Bi2Pd4Sr3Sb2 (No. 164), Pb incorporated on the Bi sublattice, 1 in 8; r²SCAN+rVV10; substitution energy E_sub -0.05 eV
cubic diamond (C), substitutional Ga, 1 in 54; r²SCAN (remark: doubtful); substitution energy E_sub 8.51 eV
Pb4CaS5 (No. 87), Ga incorporated on the Pb sublattice, 1 in 12; PET-MAD-S 1.6+D3(BJ) (machine-learned potential); substitution energy E_sub 1.07 eV
HfO2 (P42/nmc), W substituting for Hf, 1 in 16; PBEsol (remark: doubtful: two programs disagree under PBEsol); substitution energy E_sub 6.25 eV
SnPb2Se2Te (No. 164), Cl incorporated on the Te sublattice, 1 in 4; HSE06; substitution energy E_sub -0.31 eV
B2 OsSi, Ru incorporated on the Os sublattice, 1 in 16; vdW-DF2 (remark: doubtful: it includes the strain energy of another functional's geometry); substitution energy E_sub -0.50 eV
Chevrel-phase Mo3Se4, B incorporated on the Se sublattice (3-fold site), 1 in 16; LDA (remark: doubtful: it includes the strain energy of another functional's geometry); substitution energy E_sub 3.36 eV
GaCdNO (No. 29), Hg incorporated on the Ga sublattice, 1 in 8; SevenNet-0 (machine-learned potential); substitution energy E_sub 4.41 eV
In5IrCe (No. 123), Ga incorporated on the In sublattice (12-fold site), 1 in 20; PET-OMat-S (machine-learned potential); substitution energy E_sub 0.01 eV
La2Ir5Ni5 (Pmmm), Pt substituting for Ir (next to 4 Ir and 4 Ni), 1 in 10; HSE06; substitution energy E_sub -0.45 eV
Ge10Si5C (No. 6), Al incorporated on the Ge sublattice (site 3 of 10), 1 in 20; r²SCAN; substitution energy E_sub -0.12 eV
SnPt6Zr (No. 123), W incorporated on the Zr sublattice, 1 in 4; vdW-DF3-opt1 (remark: doubtful: it includes the strain energy of another functional's geometry); substitution energy E_sub 3.94 eV